We ran DFT (r2SCAN) on SmMn6Ge6 in P6/mmm and found that its highest spin magnetic moment μ_spin in any atom-centred sphere with 4f moments left out is 2.48 μ_B and its min E(other magnetic orders) − min E(altermagnetic orders) is -147 meV per magnetic atom. We ran DFT (r2SCAN) on filled skutterudite PrFe4Sb12 and found that its highest spin magnetic moment μ_spin in any atom-centred sphere with 4f moments left out is 1.23 μ_B and its min E(other magnetic orders) − min E(altermagnetic orders) is -17 meV per magnetic atom.